Computed values

We ran r2SCAN on substitutional Ir on the Zr site in amorphous Zr₄₁Si₁₁N₄₈ (mean over sites) (remark: not checked against measurements; a learned potential made the glass; some hops don't start from their lowest state; some hops differ from the host atom's; only 2 sites gave a value; sites were chosen for an easy hop of the host's atom) and found that its solute–vacancy binding energy for an adjacent Zr vacancy (positive = attraction) is 0.08 eV.